First-principles data

At the ωB97M-V/C-PCM//B3LYP-D4 level, the aqueous oxidation of the Ge-Ge bond of Ge(OGeH3)3-GeH3 (a cluster model of germanium under its native oxide) by peracetic acid (stepwise oxidation mechanism, 3 additional explicit waters, etchant concentration 1 mol/L) (remark: this method missed its lab check; B3LYP-D4 and ωB97M-V disagree, so the saddle may be misplaced; ωB97M-V's barriers for Ge and SiGe are far above those from measured etch rates) shows a largest free energy barrier at 25 °C measured from the reactants or any preceding minimum of 119.4 kJ/mol and a per-bond log10 TST rate (rate in s⁻¹) for 1 M etchant at T = 25 °C of -8.1.